Computed values

monoclinic La2O3 (lanthana) (C2/m), substitutional barium impurity at the lanthanum site (Ba_{La}), biaxial ε_∥ = -4.5% on (11-20), 16.7% Ba | DFT (PBEsol) | unit-cell edge length a 6.459 angstrom | b-axis length 4.277 angstrom | c-axis length 5.764 angstrom | average bond length at the dopant site (7 nearest neighbors) 2.678 angstrom | ΔV/V (per-atom volumes) 4.304 %
rock-salt TiN (Fm-3m), (001) surface, 4.2 Å film | LDA (VWN) | density of electronic states g(E) within roughly 0.2 eV on either side of the Fermi level 0.568 states/eV per atom
Ga2TeSe (P-3m1), sheet, 2 layers | PBE+D3(BJ) | valence band maximum below the vacuum level 5.36 eV
tetragonal Si5C (I-4m2), (100) face, film thickness: 3.6 Å, termination: H | PBEsol+D3(BJ) | valence band maximum below the vacuum level 4.33 eV
rhombohedral InYN2 (R-3m), (11-20) face, slab thickness = 5.2 Å | DFT (PBE) | workfunction 3.63 eV
hexagonal SnC (tin carbide) (P63mc), neutral tin vacancy (V_{Sn}) (site 1 of 2), supercell of 32 atoms, under carbon-rich conditions | DFT (PBEsol) (remark: doubtful) | formation energy E_f 7.74 eV
monoclinic V2CdMnO7 (C2) | PBEsol0 | maximum site-projected spin moment 4.126 Bohr magnetons
trigonal AgGaO2 (silver gallium oxide) (P3m1), (11-20) face, slab thickness = 4.8 Å | DFT (PBE) (remark: doubtful: the cells may differ in a second way, such as a distortion that only some of them made, so their differences needn't come from the stated change) | theoretical band gap 1.15 eV [experiment: bulk AgGaO2 (α, delafossite, R-3m): band gap = 2.38 eV]
YSc4N5 (C2/m), (100) surface, 18.8 Å film | PET-OMat-S+D3(BJ) (machine-learned potential) | specific surface energy 3.33 J m-2
hexagonal ZrHfN2 (P-6m2), (11-20) face, slab thickness = 7.9 Å | vdW-DF-cx | workfunction 3.31 eV
Ge2Si (C2/m), (100) surface, 12.0 Å film, hydrogen-capped | HSE06@PBE | E_vac − E_CBM 3.19 eV
monoclinic SnGeO4 (Pc) | r2SCAN+D3(BJ)-ATM | formation energy per atom -1.60 eV/atom
Ga2AlPAs2 (C2) | GFN1-xTB (tight binding) | V/N 22.7 Å³/atom
cubic NbLi3S4 (P-43m) | DFT (PBEsol) | unit-cell edge length a 6.011 angstrom | volumetric mass density 1.850 g/cm³ | average nearest-neighbour interatomic distance 2.357 angstrom | mean bond length at the Li site for 4-fold coordination 2.511 angstrom [experiment: NbLi3S4 (rock salt): density = 2.92 g/cm³ (powder, mechanochemically prepared, may contain amorphous phase, gas pycnometry)]
trigonal VSe2 (vanadium diselenide) (P-3m1) | DFT-LDA | density of electronic states g(E) within roughly 0.4 eV on either side of the Fermi level 0.687 states/eV per atom | maximum site-projected spin moment 0.000 Bohr magnetons
TaV2MoO6 (R3) | r2SCAN meta-GGA (remark: doubtful: the run may have ended in a false, metastable or unconverged electronic or spin state) | formation energy per atom -2.36 eV/atom
hexagonal MoTaS4 (P-6m2), substitutional iodine impurity at the sulfur site (I_{S}) (next to 3 Mo), site fraction 1/36 | PET-OMAD-S (machine-learned potential) (remark: doubtful: it includes the strain energy of another functional's geometry) | substitutional energy 1.27 eV
rhombohedral Mo2N (dimolybdenum nitride) (R-3m), (10-11) face, slab thickness = 7.4 Å | WC (remark: doubtful: it includes the strain energy of another functional's geometry) | specific surface energy 2.68 J m-2
monoclinic Pb6SeS5 (C2/m), (010) face, slab thickness = 19.2 Å | optB88-vdW (remark: doubtful: it includes the strain energy of another functional's geometry) | specific surface energy 0.56 J m-2
triclinic Mg3HgS2Se2 (P1) | DFT (PBE) | V/N 25.8 Å³/atom
trigonal NbTaCN (P3m1), substitutional hydrogen impurity at the nitrogen site (H_{N}), H doping level: 11.1% | DFT (PBE) | unit-cell edge length a 3.004 angstrom | c-axis length 5.769 angstrom | average bond length at the dopant site (6 nearest neighbors) 2.314 angstrom | ΔV/V (per-atom volumes) 0.233 %
L12 lanthanum tristannide, neutral lanthanum self-interstitial (La_{i}), supercell of 32 atoms, under lanthanum-rich conditions | DFT (PBEsol) | formation energy E_f 0.47 eV
rutile CrO2 (P42/mnm), Sc substituting for Cr, 1 in 8 | DFT-LDA (remark: doubtful: it includes the strain energy of another functional's geometry) | substitutional energy -2.68 eV
rhombohedral Al2PAs (R3m), substitutional zinc impurity at the aluminum site (Zn_{Al}) (next to 3 As and 1 P), site fraction 1/16 | HSEsol (remark: doubtful) | total spin magnetic moment of the cell 0.000 Bohr magnetons | maximum site-projected spin moment 0.000 Bohr magnetons
α-NaFeO2-type potassium bismuth sulfide, neutral interstitial copper (Cu_{i}), 28-atom supercell, elemental reference states | DFT (PBEsol) | formation energy E_f 1.63 eV
rhombohedral AlGaPSb (R3m), neutral antisite gallium on the phosphorus sublattice (Ga_{P}), 28-atom supercell, elemental reference states | PET-OMAD-S (machine-learned potential) | formation energy E_f 1.67 eV
hexagonal WNbS4 (P-6m2), substitutional chlorine impurity at the sulfur site (Cl_{S}) (next to 3 W), site fraction 1/16 | r2SCAN+rVV10 | density of electronic states g(E) within roughly 0.4 eV on either side of the Fermi level 0.372 states/eV per atom
orthorhombic Sb4S3Se3 (Pmn21) | DFT-LDA (remark: doubtful: it includes the strain energy of another functional's geometry) | formation energy per atom -0.31 eV/atom
trigonal AlCrTiC (P-3m1), (10-10) face, slab thickness = 12.8 Å | DFT (PBEsol) (remark: doubtful) | density of electronic states g(E) within roughly 0.2 eV on either side of the Fermi level 0.824 states/eV per atom
orthorhombic In2SeS (Pmn21), (100) face, slab thickness = 6.1 Å | PET-OMat-S+D3(BJ) (machine-learned potential) | specific surface energy 0.73 J m-2
Ruddlesden-Popper barium orthostannate, (001) face, slab thickness = 6.6 Å | DFT (PBE) | specific surface energy 0.60 J m-2
tetragonal InNbN2 (P4/mmm) | DFT (PBE) | V/N 12.3 Å³/atom